First-principles data

[r2SCAN] Hf₄C₂BiSe [P6̄m2]: modulus of rigidity (G) = 82.8 GPa, Young's modulus of elasticity = 210 GPa, Poisson ratio (ν) = 0.27, density ρ = 12.5 g cm⁻³, bulk modulus B = 150 GPa, elastic anisotropy index Aᵁ = 0.15
[HSE06] Rb2BeGeBr6 [R3]: calculated band gap E_g = 3.72 eV